Computed values

When Co2Ti2ZrSi3 (Cmcm) is calculated with GGA-PBEsol, the density of states within about 0.4 eV of the Fermi level is 0.775 states/eV per atom and the energy of mixing from Zr3Co2Si3 and Ti3Co2Si3 in the Cmcm structure is 8.479 meV/atom.
We ran HSE12s on Al5Co4Ir (110) (P4/mmm) (8.1 Å film) (remark: doubtful) and found that its density of states within about 0.2 eV of the Fermi level is 0.293 states/eV per atom.
When Sn6MgBa2 (10-10) (P-3m1) (12.0 Å film) is calculated with HISS, the work function is 2.91 eV.
When Sr2IrPt3Ga4 (C222) is calculated with r²SCAN, the density of states within about 0.4 eV of the Fermi level is 0.396 states/eV per atom.
We ran vdW-DF-cx on MgCaSb2 (100) (Pmmn) (6.5 Å film) (remark: doubtful: it includes the strain energy of another functional's geometry) and found that its surface energy is 0.99 J/m².
We ran PBEsol+SOC on neutral V_Zn in ZnMgS2 (I-42d) (32-atom cell) (remark: doubtful: the moment doesn't fit the electron count, so bands are partly filled on this k-mesh) and found that its net spin moment of the cell is 1.846 μB, its largest spin moment on one atom is 0.242 μB and its largest orbital moment on one atom, in size is 0.003 μB.
When K2HOBr (P21/m) is calculated with MACE-MPA-0 (machine-learned potential), the volume is 24.1 Å³ per atom.
We ran HSE on a neutral Se vacancy (site 4 of 7) in W3MoSSe7 (Pm) (24-atom cell, from the pure elements) (remark: doubtful: it includes the strain energy of another functional's geometry) and found that its formation energy is 3.28 eV.
When Ir substituting for Ge in chalcopyrite ZnGeP2 (I-42d) (1 in 8) is calculated with r²SCAN+D3(BJ)-ATM, the computed gap between filled and empty levels is 0.000 eV.
We ran HSE on Bi3Cs3S3TeSe2 (Cm) and found that its elastic Debye temperature is 178.1 K.
We ran DFT-LDA on an isolated sheet of Bi2Sb2Se3Te3 (P2/m) (1 layer) and found that its computed band gap is 0.36 eV.
We ran r²SCAN on a neutral Co-on-Fe antisite in Fe2Co3 (I4/mmm) (25-atom cell, Fe-rich) (remark: doubtful: it includes the strain energy of another functional's geometry) and found that its formation energy is 0.76 eV.
When a neutral Sr vacancy (9-fold site) in Sr5Au2Ga (Fmmm) (32-atom cell, from the pure elements) is calculated with GGA-PBEsol (remark: doubtful: it relaxed to a cell whose proportions differ from the given one's by over 8%), the formation energy is 1.51 eV.
We ran BLYP on neutral C_i in SnLaMg (P6_3/mmc) (36-atom cell, from the pure elements) (remark: doubtful: it includes the strain energy of another functional's geometry) and found that its formation energy is 1.23 eV.
When NbP2 (C2/m) is calculated with DFT-LDA, the computed band gap is 0.00 eV.
When neutral Mg_Cu in CuNiScMg (F-43m) (32-atom cell) is calculated with GGA-PBEsol, the density of states within about 0.4 eV of the Fermi level is 0.664 states/eV per atom.